Simulation summary

crystal; symmetry; theory; calculated lowest direct band-gap energy E_dir [eV]
YTeS; Cm; DFT-PBEsol; 1.176